First-principles data

r2SCAN+rVV10 gives the reaction O-AlMe(OiPr)* + H → O-AlMe(OCMe2)* + H2 (hydrogen abstraction by a radical; following O-H* + AlMe2(OiPr) → O-AlMe(OiPr)* + CH4; the grafted Al is bonded to one O and one OH of the surface) on α-cristobalite SiO2(101) with 4.9 Q3 silanols (single Si-OH) per nm² (surface supercell of 1.63 nm²) a net charge of the reacting C atom from Bader analysis of the transition state of 0.53 e.